DFT results

compound & space group & case & method & remark & result \\
\hline
bixbyite In$_{2}$O$_{3}$ & No. 206 & substitutional vanadium impurity at the indium site, on the In site with 6 O neighbours at a mean 2.19 Å, net spin 0 μB at charge +2 and 1 μB at charge +1 & DFT-HSE06 & such energies were too low in their lab check & vertical photoionization energy (electron release from charge +1) 2.06 eV \\
diamond cubic Si & Fd-3m & Ag on Si's site next to interstitial H, net spin 1 μB at charge -1 and 0 μB at charge -2 & DD-r2SCAN & this level is far from its measurements; such values missed their lab check & vertical photoionization energy (electron release from charge -2) 0.12 eV; vertical emission energy if radiative (hole capture at charge -2) 1.03 eV \\
wurtzite GaN & P63mc & interstitial N, net spin 1 μB at charge 0 and 0 μB at charge -1 & DFT-HSE06 & such energies were too low in their lab check & vertical photoionization energy (electron release from charge -1) 1.34 eV; vertical emission energy if radiative (hole capture at charge -1) 1.87 eV \\
α-quartz SiO2 & P3221 & interstitial K, net spin 1 μB at charge 0 and 0 μB at charge -1, in a metastable form at charge -1 & DFT-r2SCAN & one charge is never the lowest (negative U); such energies were too low in their lab check & vertical photoionization energy (electron release from charge -1) 2.19 eV; vertical emission energy if radiative (hole capture at charge -1) 4.41 eV \\
GaInO$_{4}$Zn & No. 10 & Al$_\text{Zn}$-V$_\text{O}$ pair, with its cations ordered, on the O site with 3 In + 1 Zn neighbours at a mean 2.12 Å, net spin 1 μB at charge +2 and 0 μB at charge +1, in a metastable form at charge +1 & DFT-HSE06 & one charge is never the lowest (negative U); the pair isn't bound at some charges; such energies were too low in their lab check & vertical photoionization energy (electron release from charge +1) 1.49 eV; vertical emission energy if radiative (hole capture at charge +1) 1.53 eV \\
monoclinic HfO$_{2}$ & - & C$_\text{i}$, net spin 1 μB at charge +3 and 0 μB at charge +2, in a metastable form at charge +3 & DD-r2SCAN & one charge is never the lowest (negative U); the host also self-traps holes; such values missed their lab check & vertical photoionization energy (hole release from charge +3) 3.02 eV \\
corundum (Al$_{2}$O$_{3}$) & - & Br$_\text{O}$, net spin 0 μB at charge +1 and 1 μB at charge 0 & HISS & one charge is never the lowest (negative U); such values missed their lab check & vertical photoionization energy (electron release from charge 0) 3.97 eV; vertical emission energy if radiative (hole capture at charge 0) 5.48 eV \\
rutile GeO$_{2}$ & - & Ti$_\text{Ge}$, net spin 0 μB at charge 0 and 1 μB at charge -1 & DFT-HSE06 & such energies were too low in their lab check & vertical photoionization energy (electron release from charge -1) 1.07 eV; vertical emission energy if radiative (hole capture at charge -1) 2.71 eV \\
monoclinic Ga$_{2}$O$_{3}$ & - & Cr$_\text{Ga}$, on the Ga site with 4 O neighbours at a mean 1.84 Å, net spin 1 μB at charge +2 and 2 μB at charge +1, in a metastable form at charge +1 & DFT-HSE06 & the host also self-traps holes; such energies were too low in their lab check & vertical photoionization energy (hole release from charge +2) 2.28 eV \\
AlN & - & Sn$_\text{Al}$, net spin 1 μB at charge 0 and 0 μB at charge -1 & DFT-HSE06 & one charge is never the lowest (negative U); such energies were too low in their lab check & vertical photoionization energy (electron release from charge -1) 2.54 eV; vertical emission energy if radiative (hole capture at charge -1) 3.06 eV \\
HfO$_{4}$Zr & No. 7 & Pt$_\text{Hf}$, net spin 0 μB at charge -2 and 1 μB at charge -3, in a metastable form at charge -2 & HISS & it has rearranged away from the named sites; one charge is never the lowest (negative U); such values missed their lab check & vertical photoionization energy (electron release from charge -3) 3.59 eV \\
Ge & - & C$_\text{Ge}$-V$_\text{Ge}$ pair, net spin 2 μB at charge -2 and 1 μB at charge -3 & DD-r2SCAN & the spin is unsure; less sure for a partly filled level; depends on the cell's size; such values missed their lab check & vertical photoionization energy (electron release from charge -3) 0.16 eV; vertical emission energy if radiative (hole capture at charge -3) 0.55 eV; vertical photoionization energy (hole release from charge -2) 0.66 eV \\
4H-CSi & No. 186 & Ta$_\text{i}$, net spin 1 μB at charge 0 and 0 μB at charge -1 & DFT-r2SCAN & such energies were too low in their lab check & vertical photoionization energy (electron release from charge -1) 0.63 eV; vertical emission energy if radiative (hole capture at charge -1) 1.97 eV \\
GaP & - & O$_\text{P}$-Zn$_\text{Ga}$ pair, net spin 1 μB at charge -1 and 0 μB at charge -2 & DFT-HSE06 & one charge is never the lowest (negative U); the pair isn't bound at some charges; such energies were too low in their lab check & vertical photoionization energy (electron release from charge -2) 1.56 eV; vertical emission energy if radiative (hole capture at charge -2) 0.70 eV \\
β-N$_{4}$Si$_{3}$ & - & Ir$_\text{Si}$, net spin 1 μB at charge -4 and 0 μB at charge -5 & HISS & an unsure charge correction; such values missed their lab check & vertical photoionization energy (electron release from charge -5) 1.28 eV; vertical emission energy if radiative (hole capture at charge -5) 5.35 eV \\
monoclinic O$_{2}$Zr & - & In$_\text{Zr}$, net spin 2 μB at charge +1 and 1 μB at charge 0 & DFT-HSE06 & the same atoms are lower as another defect; the host also self-traps holes; such energies were too low in their lab check & vertical photoionization energy (hole release from charge +1) 1.64 eV \\
zinc-blende GaAs & F-43m & interstitial Ir, net spin 1 μB at charge 0 and 0 μB at charge -1 & DD-r2SCAN & such values missed their lab check & vertical photoionization energy (electron release from charge -1) 0.48 eV; vertical emission energy if radiative (hole capture at charge -1) 0.86 eV \\